formula & functional & remark & log10 of the doping limit per cm³ \\
\hline
4H-SiC, doped with 10^20.5 cm⁻³ Al, grown at 2200 °C with anion share 1 & VASP (PBEsol with hybrid band edges) & in holes, at the solubility limit & 18.02 \\
GaP containing 10^16.9 Zn atoms/cm³, grown at 800 °C and anion richness 0.5 (0 = anion-poor, 1 = anion-rich) & VASP (PBEsol with hybrid band edges) & in holes, at the solubility limit & 19.03 \\
GaSe containing 10^17.1 Cd atoms/cm³, grown at 700 °C and anion richness 1 (0 = anion-poor, 1 = anion-rich) & HSE06 defect energies in mass action & in holes, at the solubility limit & 15.49 \\
germanium containing 10^19.9 gallium atoms per cm³, grown in a 10^−4 bar hydrogen atmosphere at 900 °C and then heat-treated at 600 °C & VASP (PBEsol with hybrid band edges) & in holes, at the solubility limit & 20.67 \\
MoS2, doped with 10^20.5 cm⁻³ Nb, grown at 400 °C with anion share 0.3 & our DFT code (r²SCAN) & in holes, at the solubility limit & 19.37 \\
solid solution of 40 mol% AlSb in GaSb, Zn-doped at a level of 10^18.9 cm⁻³, grown under hydrogen (10^−3 bar, 520 °C, anion share 0.5) and thermally annealed at 350 °C & VASP (PBEsol) & in holes, at the solubility limit & 20.44 \\
phosphorus-doped ZnTe with a dopant concentration of 10^17.4 cm⁻³, annealed at 400 °C after growth at 1000 °C, an anion share of 0.43 and a hydrogen partial pressure of 10^0 bar & HSE (33% exact exchange) defect energies in mass action & in holes, at the solubility limit & 19.38 \\
sodium-doped SnSe with a dopant concentration of 10^18.5 cm⁻³, annealed at 250 °C after growth at 300 °C, an anion share of 1 and a hydrogen partial pressure of 10^−2 bar & our DFT code (r²SCAN) & in holes, at the solubility limit & 19.93 \\
GaSb, doped with 10^17.8 cm⁻³ Be, grown at 700 °C with anion share 1 & our DFT code (r²SCAN) & in holes, at the solubility limit & 20.65 \\
Ge:Ga,Sn grown at 900 °C with [Ga] = 10^19.9 cm⁻³ and [Sn] = 10^20.7 cm⁻³ & our DFT code (r²SCAN) & in holes, at the solubility limit & 20.95 \\
WSe2, doped with 10^19.85 cm⁻³ As, grown at 600 °C with anion share 0.15 & HSE06 defect energies in mass action & in holes, at the solubility limit & 17.67 \\
lithium-doped SnS with a dopant concentration of 10^19 cm⁻³, annealed at 275 °C after growth at 400 °C, an anion share of 1 and a hydrogen partial pressure of 10^−2.5 bar & our DFT code (r²SCAN) & hydrogen from H2 or its compound with the anion, whichever gives it the lower chemical potential; in holes, at the solubility limit & 20.37 \\
WS$_{2}$:Ta (20% MoS$_{2}$, [Ta] = 10^20.55 cm⁻³, growth temperature 1025 °C, anion share 0.7) & our DFT code (r²SCAN) & in holes, at the solubility limit & 20.78 \\
zinc-doped GaSb with a dopant concentration of 10^20.1 cm⁻³, annealed at 400 °C after growth at 700 °C, an anion share of 0.9 and a hydrogen partial pressure of 10^−1 bar & VASP (PBEsol) & in holes, at the solubility limit & 20.79 \\
solid solution of 15 mol% BAs in BP, Be-doped at a level of 10^17.3 cm⁻³, grown under hydrogen (10^−1 bar, 900 °C, anion share 0.1) and thermally annealed at 700 °C & VASP (PBEsol with hybrid band edges) & in holes, at the solubility limit & 18.33 \\
Si-doped AlGaN (81% Al, [Si] = 10^18 cm⁻³) grown at 1050 °C with Δμ(N) = −0.3 eV & our DFT code (r²SCAN, Freysoldt) & the most electrons that any dose of the donor gives & 16.80 \\